DFT results

crystal  system  theory  remark  energy relative to AbbA BaCbA stacking [meV per unit cell]  interlayer spacing d (between the facing atomic planes) [angstrom]
antiparallel bilayer of Bi2Se3 on InSe midway between AbbA BaCbA and AbbA CbAcB stacking  anion positions in capital letters, lowest plane first, strained to remove the lattice mismatch  rev-vdW-DF2  not checked against measurements; sensitive to the choice of valence shells  12.91  3.039